Computed values

compound & case & method & remark & result \\
\hline
H at the Σ11 (113)[1-10] symmetric tilt grain boundary in fcc Rh & one solute atom per 0.84 nm² & r²SCAN & this method missed its lab check & E$_{seg}$ at the most stable segregation site, relative to an interstitial site in bulk Rh (negative if bound) -0.17 eV \\
O segregant at the N-terminated Rh(111)/WC-type TaN(0001) coincidence interface & most stable interstitial configuration, interfacial area of 1.00 nm² per solute, 16:13 surface-cell matching, rotated 13.9°, strains of 1.5% and 1.5% applied to TaN & r²SCAN & not checked against measurements; an idealized interface, with no sites tried inside the TaN & E$_{seg}$ relative to an interstitial site in bulk Rh (negative if bound) -0.27 eV \\